[r²SCAN] Ca2LaTaO6 [P2_1]: shear modulus = 66 GPa, Young's modulus = 171 GPa